DFT results

perovskite KCuF3 (space group I4/mcm)
functional: HSE06
calculated least direct gap: 4.47 eV

ZrSe3 (space group P21/m)
functional: r2SCAN+rVV10
net magnetic moment: 0.0 μB/atom

Au3Pd2 (space group C2/m, monoclinic)
functional: PBEsol
net magnetic moment: 0.0 μB/atom

AgAsS2 (space group R-3, rhombohedral)
functional: HSE06
calculated band gap: 2.2 eV
measured: AgAsS2 (phase not stated): band gap 1.95 eV

Bi2SnSb2 (space group P-3m1, trigonal)
functional: r²SCAN
net magnetic moment: 0.0 μB/atom

AlFe2NiTe2 (space group P6_3/mmc, hexagonal)
functional: r²SCAN
resistivity times mean free path: 46.9 10⁻¹⁶ Ω m²
resistivity times mean free path, along the best axis: 33.2 10⁻¹⁶ Ω m²
resistivity times mean free path, along the worst axis: 272.3 10⁻¹⁶ Ω m²
spin polarisation of the current, negative for the minority spin: 0.00 %

CrGaF6 (space group R-3, rhombohedral)
functional: r2SCAN+U
volume: 12 Å³/atom

Pd8Ge (space group Cmmm, orthorhombic), compare: mixture
functional: RPBE
volume in RPBE: 16.28 Å³ per atom
formation energy in RPBE: -0.181 eV per atom

Hf3ZrO8 (space group I-42m)
functional: HSE06 with spin-orbit coupling
calculated band gap: 6.2 eV

Hg2Mg (111) (space group P4/nmm, tetragonal)
functional: r²SCAN
work function: 4.0 eV

Mg2SrNa2Ge2 (space group R-3m, rhombohedral)
functional: HSE06+D3
calculated least direct gap: 0.59 eV
density: 3.31 g/cm³
energy above competing phases: 38 meV/atom

L12 Ni3Si (221), no spin
functional: r²SCAN
surface energy: 2.4 J/m2

GaAl4 (space group R-3m)
functional: r²SCAN
spin polarisation of the current, negative for the minority spin: 0.00 %
lowest plasma frequency of any direction: 10.47 eV
highest plasma frequency of any direction: 10.70 eV
resistivity times mean free path: 6.3 10⁻¹⁶ Ω m²
resistivity times mean free path, along the best axis: 6.1 10⁻¹⁶ Ω m²
resistivity times mean free path, along the worst axis: 6.8 10⁻¹⁶ Ω m²

WS2 (space group P6_3/mmc, hexagonal)
functional: HSE06+D3
electronic permittivity: 10.87
lowest optical vibration at Γ: 35 cm⁻¹
highest vibration at Γ, with the longitudinal shift: 471 cm⁻¹
measured: WS2 (3R, R3m): electronic permittivity 19 (in the basal plane, 298 K, derived from reflectance at 0.83 um)

TiZr3La4O14 (space group R-3m, rhombohedral)
functional: a learned potential, harmonic, on a structure that the potential relaxed and DFT didn't
lowest optical phonon at Γ (negative if imaginary) by a learned potential: -19 cm⁻¹
highest phonon at Γ without the LO shift by a learned potential: 748 cm⁻¹
lowest phonon among the waves that double the cell (negative if imaginary) by a learned potential: -13 cm⁻¹
most imaginary phonon (negative, or 0 if there is none) by a learned potential: -19 cm⁻¹
top of the phonon spectrum by a learned potential: 763 cm⁻¹

Pt2Te3 (space group R-3m)
functional: r2SCAN+rVV10
net magnetic moment: 0.0 μB/atom